Computed values

Task: estimate the r²SCAN result for AlB2-type BaGa₂(112̄0) surface (4.4 Å thick film).
Answer: specific surface energy 0.73 J m⁻²